First-principles data

r2SCAN+rVV10 run on K₂SiP₂ (Ibam) finished: formation energy = -0.6 eV/atom